Simulation summary

| Crystal | Space group | Case | Theory | Remark | Result |
|---|---|---|---|---|---|
| As₂O₆Pb | No. 162 | interstitial Pb | r²SCAN with HSE06 band edges | further charges may be stable | (2+/+) double donor level above the valence band 2.95 eV; (2+/+) double donor level below the conduction band 0.91 eV; (+/0) donor level above the valence band 3.27 eV; donor ionization energy (+/0) 0.59 eV |
| cesium gallium selenide (CsGaSe₃) | No. 14 | Cl at the Se position, site 4e at 0.5 0.67 0.69 | DD-RSH-CAM | - | (+/−) transition level above the valence band 1.68 eV; (+/−) transition level below the conduction band 1.86 eV |